Calculated properties

[DD-r2SCANH with spin-orbit coupling] triclinic Lu2B4O9 in P-1: calculated bandgap energy = 9.34 eV
[hybrid DFT (HSE06)] tetragonal MnSiO4 in I4_1md: calculated bandgap energy = 2.47 eV
[DFT (r2SCAN)] NiZrN2 in I41/amd: calculated bandgap energy = 1.58 eV
[r2SCAN+U] Y3TiO6 in C2/m: calculated bandgap energy = 2.09 eV